Computed values

crystal & case & theory & remark & result \\
\hline
Bi-doped Si$_{3}$Ge (P-4m2, 1.56% of Ge sites substituted, 1.9×10²⁰ cm⁻³) & ordered alloy supercell, periodic charge-neutral doping, pristine r2SCAN lattice constants, SOC not included & LAK on r2SCAN geometries & the same calculation in HSE06 missed its lab check & optical effective mass (undoped host with as many electrons in rigid bands) 0.443 m_e; unscreened plasma energy (undoped host with as many electrons in rigid bands) 0.766 eV \\
2H-MoTe$_{2}$ (P63/mmc) with a substitutional I_Te density of 5.4×10²⁰ cm⁻³ (2.08% of the Te sublattice) & periodically doped bulk layered solid, neutral dopants, cell held at the pristine r2SCAN+rVV10 size and shape, no spin-orbit interaction & r2SCAN on r2SCAN+rVV10 geometries & the same calculation in HSE06 missed its lab check; the sampled k-points may miss some valleys & optical effective mass (undoped host with as many electrons in jellium) 0.600 m_e; unscreened plasma energy (undoped host with as many electrons in jellium) 1.11 eV \\
Si-substituted AlP (F-43m, Al-site dopant fraction 6.25%, dopant concentration 1.5×10²¹ cm⁻³) & without spin-orbit coupling, periodic arrangement of neutral dopant atoms, undoped bulk r2SCAN cell dimensions & HSE06 on r2SCAN geometries & this method missed its lab check & optical effective mass (undoped host with as many electrons in rigid bands) 0.444 m_e; unscreened plasma energy (undoped host with as many electrons in rigid bands) 2.17 eV \\
Cd-substituted AlSb (F-43m, 1.56% Cd occupancy on the Al site, 2.7×10²⁰ cm⁻³) & non-SOC calculation, ordered array of charge-neutral dopants, undoped r2SCAN+rVV10 cell parameters & TASK on r2SCAN geometries & the same calculation in HSE06 missed its lab check & optical effective mass (undoped host with as many holes in rigid bands) 0.394 m_e; unscreened plasma energy (undoped host with as many holes in rigid bands) 0.967 eV \\